Simulation summary

Formula, Symmetry, System, Method, Remark, Result
cubic nickel, Fm-3m, "freestanding 0.49 nm (110) film, 4 atomic layers", PBEsol, -, maximum atomic magnetic moment 0.74 Bohr magnetons; lowest site magnetic moment (largest moment taken as positive) 0.66 Bohr magnetons; signed sum of atomic magnetic moments in the 4-atom cell 2.80 Bohr magnetons
cubic AlSc, Pm-3m, "freestanding 0.49 nm (111) film, 5 atomic layers, both faces Al-terminated", r2SCAN, "partly reconstructed from the ideal cut; magnetic here, unlike the bulk, perhaps spuriously; functionals differ widely on its moments", maximum atomic magnetic moment 0.16 Bohr magnetons; lowest site magnetic moment (largest moment taken as positive) -0.01 Bohr magnetons; signed sum of atomic magnetic moments in the 5-atom cell 0.37 Bohr magnetons